Formula	Symmetry	System	Functional	Remark	Result
SiO2(101) (α-cristobalite) with 4.9 Si-H per nm²	-	C atom (in C5H9O2; bonded to 2 C and O) of reacted acetylacetone (enol) (turned into C5H9O2 (with H from the slab, on Si)), coverage = 0.61/nm2	r2SCAN ΔSCF on r2SCAN+rVV10 geometries	not checked against measurements; other products may be lower	core-level C 1s binding-energy shift (relative to C bonded to O and 2 C in gaseous Hacac, 1.31, 1.38 and 1.49 Å from its heavy neighbours) -1.42 eV; initial-state part of the C 1s shift (relative to C bonded to O and 2 C in gaseous Hacac, 1.31, 1.38 and 1.49 Å from its heavy neighbours) -0.83 eV; final-state (screening) part of the C 1s shift (relative to C bonded to O and 2 C in gaseous Hacac, 1.31, 1.38 and 1.49 Å from its heavy neighbours) -0.59 eV
clean W(110)	-	C atom (in C2H5; bonded to 2 H and C, and to 3 W of the surface; one of 2 alike) of the adsorbed product of the step ZnEt* → Zn* + Et* (earlier: ZnEt2 dissociates at its bond to Et), coverage = 0.88/nm2	PBEsol ΔSCF on r2SCAN+rVV10 geometries	not checked against measurements; the product may have lower forms	core-level C 1s binding-energy shift (relative to C bonded to 3 H and C in gaseous ZnEt2, after adding the adsorbate-free surface's work function) -0.53 eV
bare Mo(110)	-	C atom (bonded to H and 2 C, and to Mo of the surface; one of 2 alike) of intact adsorbed CoCp2, coverage 0.89 per nm²	PBEsol ΔSCF on r2SCAN+rVV10 geometries	not checked against measurements; partly dissociated, with a bond stretched by over 18%	core-level C 1s binding-energy shift (relative to C bonded to 4 H in gaseous CH4, after adding the adsorbate-free surface's work function) -2.28 eV
pristine am-Al2O3 surface	-	C atom (bonded to 3 H and Al; one of 2 alike) of intact adsorbed AlMe3, coverage = 0.90/nm2	PBEsol ΔSCF on r2SCAN+rVV10 geometries	not checked against measurements; one small patch, and a learned potential made the glass; at best metastable, as a reacted form is lower	core-level C 1s binding-energy shift (relative to C bonded to 3 H and Al in gaseous AlMe3) -0.52 eV
clean (-111) face of ZrO2 in the monoclinic phase	-	C atom (in C2H5; bonded to 3 H and C) of the adsorbed product of the step ZnEt* → Zn* + Et* (earlier: ZnEt2 dissociates at its bond to Et), coverage = 0.75/nm2	HSE06 ΔSCF on r2SCAN+rVV10 geometries	not checked against measurements; the product may have lower forms	core-level C 1s binding-energy shift (relative to C bonded to 3 H and C in gaseous ZnEt2) -0.99 eV
β-Si3N4(0001) with 6.0 NH2 and 6.0 NH per nm²	-	C atom (in a molecule with no bond to the surface; bonded to 2 H, C and Si) of intact adsorbed Si(nPr)(OMe)3, coverage 0.67 per nm²	HSE06 ΔSCF on r2SCAN+rVV10 geometries	not checked against measurements	core-level C 1s binding-energy shift (relative to C bonded to 2 H, C and Si in gaseous Si(nPr)(OMe)3) -0.79 eV
F/AlN(0001) at θ = 0.75 F per surface Al	-	C atom (bonded to 3 H and Si; one of 2 alike) of intact adsorbed SiMe3(NMe2), coverage = 1.00/nm2	HSE06 ΔSCF on r2SCAN+rVV10 geometries	not checked against measurements; the slab has an unscreened polarization field; a bond of the surface opens	core-level C 1s binding-energy shift (relative to C bonded to 3 H and Si in gaseous SiMe3(NMe2)) 0.03 eV
germanium (100) surface in the 2×1 reconstruction with one hydrogen atom bonded to each dimer atom	-	C atom (in C2H6Al; bonded to 3 H and Al; one of 2 alike) of the adsorbed product of the step Ge-H* + AlMe3 → Ge-AlMe2* + CH4, coverage = 0.78/nm2	PBEsol ΔSCF on r2SCAN+rVV10 geometries	not checked against measurements; the product may have lower forms	core-level C 1s binding-energy shift (relative to C bonded to 3 H and Al in gaseous AlMe3) -0.97 eV
clean TiN(100)	-	C atom (in C3H7O; bonded to 3 H and C; one of 2 alike) of the adsorbed product of the step Ti(OiPr)4 → Ti(OiPr)3* + OiPr*, coverage = 0.86/nm2	RPBE ΔSCF on r2SCAN+rVV10 geometries	not checked against measurements; not fully relaxed in its magnetic state; the product may have lower forms; a charge-transfer final state, so the main line may lie higher	core-level C 1s binding-energy shift (relative to C bonded to 3 H and C in gaseous Ti(OiPr)4, after adding the adsorbate-free surface's work function) -1.34 eV
clean Al(111)	-	C atom (in C8H13Pt; bonded to 3 H and Pt; one of 2 alike) of the adsorbed product of the step Pt(MeCp)Me3 → Pt(MeCp)Me2* + Me*, coverage = 0.91/nm2	PBEsol ΔSCF on r2SCAN+rVV10 geometries	not checked against measurements; the product may have lower forms	core-level C 1s binding-energy shift (relative to C bonded to 3 H and Pt in gaseous Pt(MeCp)Me3, after adding the adsorbate-free surface's work function) -1.36 eV
SiO2/4H-SiC stack with (0001) and (000-1) interfaces	-	C atom (bonded to 4 Si at 1.86 to 1.91 Å; 3.1 Å from the defect's centre; 3.8 Å into the 4H-SiC from the interface at the Si face (0001) of 4H-SiC) at a C vacancy (charge +2; 6.4 Å into the 4H-SiC from the interface at the Si face (0001) of 4H-SiC) in a stack	HSE06 ΔSCF	atoms' shifts narrowly missed their lab check; one small model of the interface	core-level C 1s binding-energy shift (relative to the mean line inside the 4H-SiC without the defect) 0.94 eV
clean Si0.5Ge0.5(100)-p(2×2) with buckled dimers	-	C atom (bonded to H and 2 C, and to Si of the surface) of intact adsorbed RuCp2, coverage = 0.82/nm2	r2SCAN ΔSCF on r2SCAN+rVV10 geometries	not checked against measurements; one random arrangement of the alloy; partly dissociated, with a bond stretched by over 18%	core-level C 1s binding-energy shift (relative to C bonded to H, 2 C and Ru in gaseous RuCp2) -0.84 eV; initial-state part of the C 1s shift (relative to C bonded to H, 2 C and Ru in gaseous RuCp2) 1.09 eV; final-state (screening) part of the C 1s shift (relative to C bonded to H, 2 C and Ru in gaseous RuCp2) -1.93 eV
hydroxylated monoclinic HfO2(-111) surface (2.3 terminal OH/nm², 2.3 bridging OH/nm²)	-	C atom (in C5H13O2Si; bonded to 3 H and O; one of 2 alike) of the adsorbed product of the step O-H* + Si(nPr)(OMe)3 → O-Si(nPr)(OMe)2* + MeOH, coverage = 0.76/nm2	r2SCAN ΔSCF on r2SCAN+rVV10 geometries	not checked against measurements; the product may have lower forms	core-level C 1s binding-energy shift (relative to C bonded to 3 H and O in gaseous Si(nPr)(OMe)3, a mean over 3 such atoms) -0.88 eV; initial-state part of the C 1s shift (relative to C bonded to 3 H and O in gaseous Si(nPr)(OMe)3, a mean over 3 such atoms) 0.37 eV; final-state (screening) part of the C 1s shift (relative to C bonded to 3 H and O in gaseous Si(nPr)(OMe)3, a mean over 3 such atoms) -1.25 eV
clean anatase TiO2(101)	-	C atom (bonded to O and 2 C) of intact adsorbed acetone, coverage = 0.86/nm2	r2SCAN ΔSCF on r2SCAN+rVV10 geometries	not checked against measurements; less sure, as electrons probably drifted into a level that the hole pulls down	core-level C 1s binding-energy shift (relative to C bonded to O and 2 C in gaseous acetone) 0.13 eV; final-state (screening) part of the C 1s shift (relative to C bonded to O and 2 C in gaseous acetone) -1.82 eV
clean (010) surface of β-Ga2O3	-	C atom (in C2H5; bonded to 3 H and C) of reacted GaEt3 (split into C4H10Ga (on O) and C2H5 (on Ga)), coverage = 0.73/nm2	HSE06 ΔSCF on r2SCAN+rVV10 geometries	not checked against measurements; the surface is metastable, as it has a lower form; other products may be lower	core-level C 1s binding-energy shift (relative to C bonded to 3 H and C in gaseous GaEt3) 0.20 eV
clean (010) face of orthorhombic NiSi (Pnma, shortest axis b)	-	C atom (bonded to 2 H and 2 C) of intact adsorbed CpH, coverage = 0.89/nm2	RPBE ΔSCF on r2SCAN+rVV10 geometries	not checked against measurements; the thin slab distorts; the surface is metastable, as it has a lower form	core-level C 1s binding-energy shift (relative to C bonded to 2 H and 2 C in gaseous CpH, after adding the adsorbate-free surface's work function) -1.87 eV
bare Cu(111)	-	C atom (bonded to N and 3 C) of intact adsorbed tBuNHNH2, coverage 1.14 per nm²	RPBE ΔSCF on r2SCAN+rVV10 geometries	not checked against measurements; the hole is probably overscreened in this small cell	core-level C 1s binding-energy shift (relative to C bonded to N and 3 C in gaseous tBuNHNH2, after adding the adsorbate-free surface's work function) 0.34 eV
clean diamond(100)-(2×1) surface with symmetric dimers	-	C atom (in C5H7O2; bonded to H and 2 C, and to C of the surface) of reacted acetylacetone (enol) (split into C5H7O2 (on C) and H (on C)), coverage = 0.99/nm2	HSE06 ΔSCF on r2SCAN+rVV10 geometries	not checked against measurements; other products may be lower	core-level C 1s binding-energy shift (relative to C bonded to H and 2 C in gaseous Hacac) 0.33 eV
clean InP(110)	-	C atom (in C6H18N3Ti; bonded to 3 H and N; one of 6 alike) of the adsorbed product of the step Ti(NMe2)4 → Ti(NMe2)3* + NMe2*, coverage = 0.68/nm2	r2SCAN ΔSCF on r2SCAN+rVV10 geometries	not checked against measurements; the product may have lower forms	core-level C 1s binding-energy shift (relative to C bonded to 3 H and N in gaseous Ti(NMe2)4, a mean over 8 such atoms) -0.11 eV; initial-state part of the C 1s shift (relative to C bonded to 3 H and N in gaseous Ti(NMe2)4, a mean over 8 such atoms) 1.37 eV; final-state (screening) part of the C 1s shift (relative to C bonded to 3 H and N in gaseous Ti(NMe2)4, a mean over 8 such atoms) -1.48 eV
clean GaN(10-10)	-	C atom (bonded to 3 H and C; one of 2 alike) of intact adsorbed iPrOH, coverage = 1.01/nm2	PBEsol ΔSCF on r2SCAN+rVV10 geometries	not checked against measurements; at best metastable, as a reacted form is lower	core-level C 1s binding-energy shift (relative to C bonded to 3 H and C in gaseous iPrOH, a mean over 2 such atoms) -0.71 eV
structurally distorted (100)-oriented cubic TaN with a bare surface	-	C atom (bonded to H and 2 C; C-C 1.40 to 1.46 Å) of intact adsorbed Pt(MeCp)Me3, coverage = 0.65/nm2	RPBE ΔSCF on r2SCAN+rVV10 geometries	not checked against measurements; the thin slab distorts; the surface is metastable, as it has a lower form; partly dissociated, with a bond stretched by over 18%; the slab is probably too thin, so it may be 0.4 eV off	core-level C 1s binding-energy shift (relative to C bonded to H, 2 C and Pt in gaseous Pt(MeCp)Me3, 1.41, 1.43 and 2.33 Å from its heavy neighbours, after adding the adsorbate-free surface's work function) -2.41 eV
hydroxylated h-La2O3(0001) with 10.0 OH nm⁻²	-	C atom (in C2H3O2; bonded to 2 O and C) of reacted acetic acid (split into C2H3O2 (on La) and H (on O)), coverage = 0.83/nm2	PBEsol ΔSCF on r2SCAN+rVV10 geometries	not checked against measurements; one of several forms of this termination; the surface is metastable, as it has a lower form; other products may be lower; a little less sure, as it converged slowly	core-level C 1s binding-energy shift (relative to C bonded to 2 O and C in gaseous AcOH) -2.86 eV
(2×2)-O_hcp/Ru(0001) at θ_O = 0.25	-	C atom (bonded to H, 2 C and Mo, and to Ru of the surface) of intact adsorbed Mo(C6H6)2, coverage = 0.99/nm2	r2SCAN ΔSCF on r2SCAN+rVV10 geometries	not checked against measurements; partly dissociated, with a bond stretched by over 18%; at best metastable, as a reacted form is lower; a bond of the surface opens	core-level C 1s binding-energy shift (relative to C bonded to H, 2 C and Mo in gaseous Mo(C6H6)2, after adding the adsorbate-free surface's work function) -0.26 eV; initial-state part of the C 1s shift (relative to C bonded to H, 2 C and Mo in gaseous Mo(C6H6)2, after adding the adsorbate-free surface's work function) 2.17 eV; final-state (screening) part of the C 1s shift (relative to C bonded to H, 2 C and Mo in gaseous Mo(C6H6)2, after adding the adsorbate-free surface's work function) -2.43 eV
Ir(111) slab with a p(2×2) array of O adatoms in threefold fcc positions (¼ monolayer)	-	C atom (bonded to 3 H and C; one of 2 alike) of intact adsorbed iPrOH, coverage = 0.98/nm2	RPBE ΔSCF on r2SCAN+rVV10 geometries	not checked against measurements; the hole is probably overscreened in this small cell	core-level C 1s binding-energy shift (relative to C bonded to 3 H and C in gaseous iPrOH, a mean over 2 such atoms, after adding the adsorbate-free surface's work function) -0.18 eV
Al2O3 on (0001)-oriented SiC (4H polytype)	-	C atom (bonded to 1 H at 1.11 Å and 3 Si at 1.93 to 1.94 Å; bonded to the added H; 3.9 Å into the 4H-SiC from the interface at the Si face (0001) of 4H-SiC) at interstitial H (charge +1; 4.6 Å into the 4H-SiC from the interface at the Si face (0001) of 4H-SiC) in a stack	PBEsol ΔSCF on HSE06 geometries	atoms' shifts narrowly missed their lab check; one small model of the interface	core-level C 1s binding-energy shift (relative to the same atom without the defect) 1.37 eV; initial-state part of the C 1s shift (relative to the same atom without the defect) 1.38 eV; final-state (screening) part of the C 1s shift (relative to the same atom without the defect) -0.01 eV
clean Ti(0001)	-	C atom (in C2H5O; bonded to 3 H and C) of reacted EtOH (split into C2H5O (on Ti) and H (on Ti)), coverage = 0.84/nm2	PBEsol ΔSCF on r2SCAN+rVV10 geometries	not checked against measurements; other products may be lower	core-level C 1s binding-energy shift (relative to C bonded to 3 H and C in gaseous EtOH, after adding the adsorbate-free surface's work function) -1.12 eV
2H-MoS2	P63/mmc	C on S's site next to P on S's site, 2H polytype, at the measured lattice, charge -1, atom: C with 3 Mo at 2.01 Å and 1 P at 2.10 Å, part of the defect	r2SCAN ΔSCF	such values missed their lab check	core-level C 1s binding-energy shift (relative to C on S's site at charge -2) 1.82 eV; initial-state part of the C 1s shift (relative to C on S's site at charge -2) 1.45 eV; final-state (screening) part of the C 1s shift (relative to C on S's site at charge -2) 0.37 eV
clean GaAs(110)	-	C atom (bonded to 3 F and C; C-F 1.33 to 1.36 Å, C-C 1.53 Å) of intact adsorbed hexafluoroacetylacetone (enol), coverage = 0.74/nm2	PBEsol ΔSCF on r2SCAN+rVV10 geometries	not checked against measurements; less sure, as electrons probably drifted into a level that the hole pulls down	core-level C 1s binding-energy shift (relative to C bonded to 3 F and C in gaseous Hhfac, 1.34, 1.34, 1.34 and 1.52 Å from its heavy neighbours) -2.37 eV
a-Ta2O5 functionalized with OH at 4.7 groups/nm²	-	C atom (in C8H26HfN4; bonded to 3 H and N; C-N 1.46 Å) of reacted Hf(NMe2)4 (turned into C8H26HfN4 (with H2 from the slab, on O)), coverage = 0.79/nm2	r2SCAN ΔSCF on r2SCAN+rVV10 geometries	not checked against measurements; one small patch, and a learned potential made the glass; the surface is metastable, as it has a lower form; other products may be lower	core-level C 1s binding-energy shift (relative to C bonded to 3 H and N in gaseous Hf(NMe2)4, a mean over 8 such atoms) -1.11 eV; initial-state part of the C 1s shift (relative to C bonded to 3 H and N in gaseous Hf(NMe2)4, a mean over 8 such atoms) 0.10 eV; final-state (screening) part of the C 1s shift (relative to C bonded to 3 H and N in gaseous Hf(NMe2)4, a mean over 8 such atoms) -1.21 eV
bare Rh(111)	-	C atom (bonded to 3 H and C; one of 2 alike) of intact adsorbed iPrOH, coverage 1.01 per nm²	RPBE ΔSCF on r2SCAN+rVV10 geometries	not checked against measurements	core-level C 1s binding-energy shift (relative to C bonded to 3 H and C in gaseous iPrOH, a mean over 2 such atoms, after adding the adsorbate-free surface's work function) -1.09 eV
amorphous InGaZnO4 with 6.9 OH per nm²	-	C atom (in C5H14NOSn; bonded to 3 H and C; one of 2 alike) of the adsorbed product of the step O-Sn(iPr)(NMe2)2* + H2O → O-Sn(iPr)(NMe2)(OH)* + HNMe2 (earlier: Sn(iPr)(NMe2)3 binds at O-H and loses NMe2 as HNMe2), coverage 0.86 per nm²	HSE06 ΔSCF on r2SCAN+rVV10 geometries	not checked against measurements; one small patch, and a learned potential made the glass; the surface is metastable, as it has a lower form; the product may have lower forms	core-level C 1s binding-energy shift (relative to C bonded to 3 H and C in gaseous Sn(iPr)(NMe2)3) -0.45 eV